We ran DFT-r2SCAN on ordered AlP0.5Sb0.5 (R3m, no. 160) (+2.4% equibiaxial strain in (0001), other strain components zero) and found that its strain energy is 13.99 meV/atom and its ⟨σ_∥⟩ (tension positive) is 3.592 GPa.
When ordered Ga0.5Al0.5As (P3m1, no. 156) (under biaxial strain of +1.5% in the (0001) plane) is calculated with r2SCAN+D3(BJ), the strain energy is 5.598 meV/atom and the ⟨σ_∥⟩ (tension positive) is 2.576 GPa.